DFT results

r²SCAN gives Ca2AuGa3 in Cm a shortest distance from Ga to its first shell of neighbours of 2.607 Å.

r²SCAN predicts that MgGaAlSeSTe2 in P1 (+1.5% biaxial strain in (010), no Poisson relaxation) (remark: doubtful: two programs disagree under PBEsol) has a shortest distance from Ga to its first shell of neighbours of 2.338 Å.